Simulation summary

[DFT-r2SCAN] monoclinic La₄Cu₂N (lanthanum copper nitride) [C2/m, no. 12]: elastic stiffness C44 = 24.8 GPa, elastic stiffness C55 = 23.6 GPa, elastic stiffness C66 = 13.0 GPa, elastic stiffness C15 = 0.2 GPa, elastic stiffness C25 = -6.1 GPa, elastic stiffness C35 = 2.0 GPa
[DFT-r2SCAN] orthorhombic La-Mn-Sn compound La₃Mn₄Sn₄ [Immm, no. 71]: elastic stiffness C44 = 35.0 GPa, elastic stiffness C55 = 48.2 GPa, elastic stiffness C66 = 60.9 GPa
[DFT-r2SCAN] MnP-type NiGe: elastic stiffness C11 = 232 GPa, elastic stiffness C12 = 147 GPa, elastic stiffness C13 = 108 GPa, elastic stiffness C22 = 201 GPa, elastic stiffness C23 = 110 GPa, elastic stiffness C33 = 194 GPa
[r2SCAN+U] AmMoO4 [C2/c]: elastic stiffness C11 = 203 GPa, elastic stiffness C12 = 68.9 GPa, elastic stiffness C13 = 112 GPa, elastic stiffness C22 = 191 GPa, elastic stiffness C23 = 97.9 GPa, elastic stiffness C33 = 263 GPa
[DFT-r2SCAN] orthorhombic Sc-Ni-Al compound ScNiAl₃ [Pnma, no. 62]: elastic stiffness C44 = 87.5 GPa, elastic stiffness C55 = 41.1 GPa, elastic stiffness C66 = 74.5 GPa
[r2SCAN+rVV10] monoclinic C₂H₈MnN₁₀ [P2₁, no. 4]: elastic stiffness C44 = 6.3 GPa, elastic stiffness C55 = 8.7 GPa, elastic stiffness C66 = 9.5 GPa, elastic stiffness C15 = -1.3 GPa, elastic stiffness C25 = -0.7 GPa, elastic stiffness C35 = 2.2 GPa
[r2SCAN+rVV10] triclinic C₁₂H₂₈Cs₂MgN₁₂O₂₂ [P-1, no. 2]: elastic stiffness C24 = 9.2 GPa, elastic stiffness C25 = -8.1 GPa, elastic stiffness C26 = 2.0 GPa, elastic stiffness C34 = 1.7 GPa, elastic stiffness C35 = -16.1 GPa, elastic stiffness C36 = -1.2 GPa
[DFT-r2SCAN] FeTeS [Pmn21]: elastic stiffness C44 = 112 GPa, elastic stiffness C55 = 97.1 GPa, elastic stiffness C66 = 72.9 GPa
[r2SCAN+U] monoclinic Pb₂CrF₇ (lead chromium fluoride) [P2₁/c, no. 14]: elastic stiffness C44 = 26.6 GPa, elastic stiffness C55 = 28.3 GPa, elastic stiffness C66 = 14.9 GPa, elastic stiffness C15 = 13.9 GPa, elastic stiffness C25 = -4.9 GPa, elastic stiffness C35 = 5.0 GPa
[DFT-r2SCAN] trigonal Cs₂LiAlH₆ (cesium lithium aluminum hydride) [P-3m1, no. 164]: elastic stiffness C11 = 39.5 GPa, elastic stiffness C12 = 14.5 GPa, elastic stiffness C13 = 0.6 GPa, elastic stiffness C33 = 66.8 GPa, elastic stiffness C44 = 9.2 GPa, elastic stiffness C14 = 1.7 GPa
[r2SCAN+rVV10] orthorhombic ordered In₀.₅Al₀.₅PS₄ [P222, no. 16] (remark: elastically unstable): elastic stiffness C11 = 64.2 GPa, elastic stiffness C12 = -0.1 GPa, elastic stiffness C13 = 7.7 GPa, elastic stiffness C22 = 63.7 GPa, elastic stiffness C23 = 5.2 GPa, elastic stiffness C33 = 10.2 GPa
[DFT-r2SCAN] rhombohedral MgPdO₃ (magnesium palladium oxide) [R3c, no. 161]: elastic stiffness C11 = 307 GPa, elastic stiffness C12 = 127 GPa, elastic stiffness C13 = 138 GPa, elastic stiffness C33 = 262 GPa, elastic stiffness C44 = 129 GPa, elastic stiffness C14 = -21.0 GPa
[DFT-r2SCAN] tetragonal ordered ZnSn₀.₅Si₀.₅N₂ [I-4, no. 82]: elastic stiffness C16 = -1.8 GPa
[DFT-r2SCAN] monoclinic ScHfS₃ (scandium hafnium sulfide) [P2₁/m, no. 11]: elastic stiffness C46 = 13.2 GPa
[r2SCAN+rVV10] orthorhombic Cs1 H1 Te1 [Amm2, no. 38]: elastic stiffness C44 = 3.3 GPa, elastic stiffness C55 = 6.6 GPa, elastic stiffness C66 = 6.1 GPa
[DFT-r2SCAN] monoclinic As2 Pd8 Te1 [C2/m, no. 12]: elastic stiffness C46 = 7.3 GPa
[DFT-r2SCAN] triclinic CuMg₂IrO₆ (copper magnesium iridium oxide) [P1, no. 1]: elastic stiffness C44 = 59.3 GPa, elastic stiffness C55 = 76.8 GPa, elastic stiffness C66 = 78.5 GPa, elastic stiffness C14 = -0.6 GPa, elastic stiffness C15 = 1.3 GPa, elastic stiffness C16 = 7.5 GPa
[DFT-r2SCAN] monoclinic Y₃PtSi₃ (yttrium platinum silicide) [C2/m, no. 12]: elastic stiffness C11 = 206 GPa, elastic stiffness C12 = 67.2 GPa, elastic stiffness C13 = 47.7 GPa, elastic stiffness C22 = 197 GPa, elastic stiffness C23 = 63.9 GPa, elastic stiffness C33 = 190 GPa
[DFT-r2SCAN] monoclinic Cu₈Zn₂Ge (copper zinc germanide) [C2/m, no. 12]: elastic stiffness C44 = 80.7 GPa, elastic stiffness C55 = 24.2 GPa, elastic stiffness C66 = 80.3 GPa, elastic stiffness C15 = -21.6 GPa, elastic stiffness C25 = 1.4 GPa, elastic stiffness C35 = 20.8 GPa
[r2SCAN+U] monoclinic InWO₄ (indium tungsten oxide) [P2₁/c, no. 14]: elastic stiffness C11 = 278 GPa, elastic stiffness C12 = 160 GPa, elastic stiffness C13 = 145 GPa, elastic stiffness C22 = 263 GPa, elastic stiffness C23 = 185 GPa, elastic stiffness C33 = 391 GPa
[DFT-r2SCAN] Cu4Au5Zn4 [I4/m]: elastic stiffness C16 = 0.2 GPa
[DFT-r2SCAN] tetragonal Sc-Al compound Sc₅Al₃ [P4/mmm, no. 123]: elastic stiffness C11 = 128 GPa, elastic stiffness C12 = 23.4 GPa, elastic stiffness C13 = 64.7 GPa, elastic stiffness C33 = 102 GPa, elastic stiffness C44 = 78.6 GPa, elastic stiffness C66 = 52.5 GPa
[r2SCAN+U] tetrahedral LiFeO₂: elastic stiffness C11 = 154 GPa, elastic stiffness C12 = 65.6 GPa, elastic stiffness C13 = 60.6 GPa, elastic stiffness C22 = 135 GPa, elastic stiffness C23 = 55.3 GPa, elastic stiffness C33 = 138 GPa
[DFT-r2SCAN] tetragonal Ca-Zn compound Ca₂Zn [I4/mcm, no. 140]: elastic stiffness C11 = 45.6 GPa, elastic stiffness C12 = 24.1 GPa, elastic stiffness C13 = 15.9 GPa, elastic stiffness C33 = 48.2 GPa, elastic stiffness C44 = 13.0 GPa, elastic stiffness C66 = 15.0 GPa
[DFT-r2SCAN] monoclinic K1 O12 P4 Y1 [P2₁, no. 4]: elastic stiffness C11 = 108 GPa, elastic stiffness C12 = 20.7 GPa, elastic stiffness C13 = 37.9 GPa, elastic stiffness C22 = 99.8 GPa, elastic stiffness C23 = 35.5 GPa, elastic stiffness C33 = 117 GPa
[r2SCAN+U] monoclinic As2 Ba1 O8 V1 [P2₁/c, no. 14]: elastic stiffness C11 = 72.7 GPa, elastic stiffness C12 = 27.6 GPa, elastic stiffness C13 = 26.6 GPa, elastic stiffness C22 = 85.9 GPa, elastic stiffness C23 = 42.4 GPa, elastic stiffness C33 = 110 GPa
[DFT-r2SCAN] Pd2GaAl8 [C2/m]: elastic stiffness C44 = 61.8 GPa, elastic stiffness C55 = 55.8 GPa, elastic stiffness C66 = 51.1 GPa, elastic stiffness C15 = 1.5 GPa, elastic stiffness C25 = -6.4 GPa, elastic stiffness C35 = 8.5 GPa
[DFT-r2SCAN] hexagonal Hf-Mn-In compound Hf₆MnIn₂ [P-62m, no. 189]: elastic stiffness C11 = 170 GPa, elastic stiffness C12 = 73.2 GPa, elastic stiffness C13 = 74.8 GPa, elastic stiffness C33 = 160 GPa, elastic stiffness C44 = 72.5 GPa
[DFT-r2SCAN] orthorhombic Ti-Mo-Rh compound Ti₄Mo₃Rh [Pmmm, no. 47]: elastic stiffness C44 = 76.6 GPa, elastic stiffness C55 = 31.6 GPa, elastic stiffness C66 = 22.2 GPa
[DFT-r2SCAN] hexagonal Ta-Co-Ga compound TaCoGa [P-62m, no. 189]: elastic stiffness C11 = 341 GPa, elastic stiffness C12 = 131 GPa, elastic stiffness C13 = 154 GPa, elastic stiffness C33 = 302 GPa, elastic stiffness C44 = 135 GPa
[r2SCAN+rVV10] monoclinic As1 La6 Te5 [C2/m, no. 12]: elastic stiffness C44 = 50.8 GPa, elastic stiffness C55 = 50.4 GPa, elastic stiffness C66 = 32.7 GPa, elastic stiffness C15 = -24.7 GPa, elastic stiffness C25 = 25.1 GPa, elastic stiffness C35 = 0.1 GPa
[DFT-r2SCAN] orthorhombic Hf-V-Ga compound HfVGa [Imma, no. 74]: elastic stiffness C44 = 91.3 GPa, elastic stiffness C55 = 104 GPa, elastic stiffness C66 = 82.6 GPa